With PBEsol, we obtain for the band of the symmetric C-H stretch of CH2 bonded to two C (mixed with the symmetric C-H stretch of CH3 bonded to C; one mode per cell) at the reacting site before the step O-H* + O-Si(nPr)Cl2* → (O)2Si(nPr)Cl* + HCl (earlier: Si(nPr)Cl3 binds at O-H and loses Cl as HCl) on amorphous SiO2 surface carrying 4.1 × 10¹⁴ OH/cm² (supercell cross-section 1.5 nm²) (remark: not checked against measurements; one small patch, and a learned potential made the glass) a per-cell infrared absorption intensity for light polarized normal to the surface of 0.7 km/mol.